First-principles data

BaTi4O9 (Pmmn, #59), point defect H_i, in the growth that favours it most | r2SCAN with HSE06 band edges | formation energy at the VBM for charge state +1 -2.30 eV | formation energy at the VBM for charge state 0 1.56 eV | formation energy at the VBM for charge state -1 5.56 eV
Cu2HgSnTe3S (I-42m), random alloy | hybrid DFT (HSE06) | calculated band gap 0.41 eV
LaCuS2 (P21/c), (001) surface, ending in half a plane of S over Cu, from the bulk band edges | DFT (r2SCAN) | electron affinity 3.45 eV
Ta2O5 (C2/m), (100) surface, ending in O over TaO, from the bulk band edges | hybrid DFT (HSE06) | electron affinity 4.12 eV [experiment: Ta2O5 (phase not stated): electron affinity 3.3 eV]
monoclinic Ga2O3, Mg_Ga–C_O center | PBE0 | (0/-1) thermodynamic transition level above the valence band edge 3.75 eV | (-1/-2) thermodynamic transition level above the valence band edge 4.20 eV
orthorhombic LaScO3, point defect V_La×, La-rich | DFT (r2SCAN) | formation energy before geometry optimization 15.12 eV | Δμ_tot 1 μB
YSc5N6 (C2/m), Mg on Sc's site, site 4g at 0 0.33 0 | r2SCAN with HSE06 band edges | (0/-1) thermodynamic transition level above the valence band edge 0.00 eV | (0/-1) thermodynamic transition level below the conduction band edge 0.95 eV
hexagonal GaN, Mg_Ga–F_N center | DFT (r2SCAN) | (+1/-1) thermodynamic transition level above the valence band edge 2.45 eV